compound, system, theory, remark, result
Cu(110)/1L MoS₂ junction, -, r²SCAN+rVV10, -, unrelaxed W_sep 1.107 J/m^2; sheet-to-surface distance 2.154 Å; contact work function 4.468 eV; E_vac(with sheet) − E_vac(without sheet) 0.254 eV
Pd(111) deposited on Ca-terminated CaSnO₃(010) (orthorhombic perovskite type), -, r²SCAN+rVV10 with HSE06 band edges, -, n-type barrier height 1.17 eV
Ba₃SnO(100) [Pm3̄m] contact on ZnSnAs₂(100) [I4̄2d], -, r²SCAN+rVV10 with HSE06 band edges, this method failed a lab check: a barrier's change between two metals on one substrate, n-type barrier height 0.55 eV; p-type barrier height 0.10 eV
BePd/InAlAs₂(001) Schottky contact, -, r²SCAN with HSE06 band edges, this method failed its lab check, n-type barrier height 0.76 eV; p-type barrier height 0.60 eV
ZrGeO₄(001) [I4₁/a]/AgInO₂(011̄2) [R3̄m] interface, -, r²SCAN+rVV10 with HSE06 band edges, -, valence-band offset (ZrGeO₄ minus AgInO₂) -1.20 eV; conduction-band offset (ZrGeO₄ minus AgInO₂) 3.01 eV
HfRh/O-terminated diamond(111) Schottky contact, -, DFT (r2SCAN), -, interface energy E_int -7.09 J/m^2
In substituting for Ge at the interface between GeO₂ and the Ge(001) substrate, 0.78×10¹⁴ per cm², DFT (r2SCAN), a nearly equal site gives another shift; includes band bending; an idealized interface; this method failed its lab check, dopant-induced potential step at the GeO₂/Ge interface (positive when GeO₂ bands rise relative to Ge) 0.15 eV
"amorphous HfO₂ with a crystalline WYN₂ overlayer, interfacial oxygen 4.5 nm⁻²", -, r²SCAN with HSE06 band edges, a learned potential made the glass; doubtful, p-type barrier height 4.078 eV